Simulation summary

amorphous SiO2 with 4.1 OH per nm², dicarbonyl(cyclopentadienyl)cobalt adsorbed, 1.45 nm² cell
functional: transition-state theory on HSE06-D3(BJ)//r2SCAN+rVV10
remark: not checked against measurements; one patch of a glass that a learned potential made; the slab has a lower form
Arrhenius E_des for intact molecular desorption at 250 °C: 0.82 eV
lg(k_des/s⁻¹), molecular desorption, T = 150 °C: 7.6
lg(k_des/s⁻¹), molecular desorption, T = 250 °C: 9.5
lg(k_des/s⁻¹), molecular desorption, T = 350 °C: 10.8
lg(k_des/s⁻¹), molecular desorption, T = 450 °C: 11.7

β-Si3N4(0001) with surface group densities of 6.0 nm⁻² (OH) and 6.0 nm⁻² (NH), tetrakis(ethylmethylamido)hafnium adsorbed, supercell area of 1.50 nm²
functional: transition-state theory on ωB97M-V//r2SCAN+rVV10
remark: not checked against measurements; the slab has a lower form
Arrhenius E_des for intact molecular desorption at 250 °C: 1.03 eV
lg(k_des/s⁻¹), molecular desorption, T = 150 °C: 8.0
lg(k_des/s⁻¹), molecular desorption, T = 250 °C: 10.4
lg(k_des/s⁻¹), molecular desorption, T = 350 °C: 11.9
lg(k_des/s⁻¹), molecular desorption, T = 450 °C: 13.1

bare W(110) slab, MoCl5 adsorbed on a full inhibitor layer of ethanethiol (bound by EtSH → C2H5S* + ½ H2; 6.1 per nm²), less one molecule per cell,, supercell area of 1.48 nm²
functional: transition-state theory on optB88-vdW//r2SCAN+rVV10
remark: not checked against measurements; the inhibitors move aside, over an unknown barrier; with estimated vibrations
Arrhenius E_des for intact molecular desorption at 400 °C: 3.61 eV
lg(k_des/s⁻¹), molecular desorption, T = 250 °C: -16.2
lg(k_des/s⁻¹), molecular desorption, T = 400 °C: -8.4
lg(k_des/s⁻¹), molecular desorption, T = 550 °C: -3.5